| Crystal | Symmetry | Case | lab value | Functional | Remark | Result |
|---|---|---|---|---|---|---|
| willemite-II Si₃N₄ | - | +3.38% shear deformation between [001] and [110] | unstrained Si3N4 (phase not stated): electronic permittivity 4, refractive index 2.03 (at 589 nm) | GGA-PBEsol | - | mean electronic relative permittivity 4.773; long-wavelength refractive index (mean over directions) 2.185 |
| ScIn₂GaN₄ | P3m1 | pressure: 7.5 GPa | - | GGA-PBE | doubtful | mean electronic relative permittivity 7.151; long-wavelength refractive index (mean over directions) 2.674 |
| Y₂ScInN₄ | P2/m | -1.5% biaxial (010) strain at constant perpendicular cell length | - | GGA-PBEsol | doubtful | mean electronic relative permittivity 10.38; long-wavelength refractive index (mean over directions) 3.221 |
| cubic antiperovskite Na₃OCl | - | +2% biaxial (001) strain at constant perpendicular cell length | - | GGA-PBE | - | mean electronic relative permittivity 2.881; long-wavelength refractive index (mean over directions) 1.697; birefringence (extraordinary less ordinary index) -0.005 |